{"compound": "WO3 glass", "system": "reaction W-O + HF → W-F + H-O of one molecule with one W-O bond, at one 1.93 Å bond picked as typical, with the attacked W bonded to 6 O, and the leaving O to 2 W at an angle of 109° to the bond, in the product", "method": "r2SCAN+rVV10", "remark": "a learned potential made the glass; its cells are open ones, with large voids; the attacked bond doesn't fully break", "distance from the attacked W to the leaving O [Å]": 2.17, "distance from the attacked W to the molecule's F [Å]": 1.89, "distance from the molecule's F to the transferred H [Å]": 2.15, "distance from the leaving O to the transferred H [Å]": 0.98}